Simulation summary

GeO2, (0001) film, about 10 Å thick, with Se for the outermost O; r2SCAN+D3(BJ); VBM depth below vacuum: 5.58 eV